formula	system	method	remark	result
the reaction Ta(HN(CH3)2)(N(CH3)2)4N* → Ta(N(CH3)2)4N* + HN(CH3)2* on N-terminated ε-TaN(10-11)	-	rev-vdW-DF2	-	zero-point vibrational energy correction to the forward reaction barrier 0.01 eV
a Si dangling bond (backed by two N and one O) near the interface of SiO2 on Si3N4	0.7 Å into the amorphous Si3N4 from interface 2, total charge +1, reaction: Si-H → bare Si + H on a nearby anion	r2SCAN	one path at one site in one model; the reactants have a lower arrangement; only H's modes are counted; not checked against measurements	ΔZPE of the forward barrier for H -0.101 eV; change in forward barrier height due to zero-point energy, deuterated -0.071 eV; ΔE_ZPE,rev (H) -0.149 eV; zero-point correction to the reverse barrier with deuterium -0.106 eV; ZPE correction to the reaction energy (H) 0.049 eV; reaction ZPE change, products minus reactants, with D 0.034 eV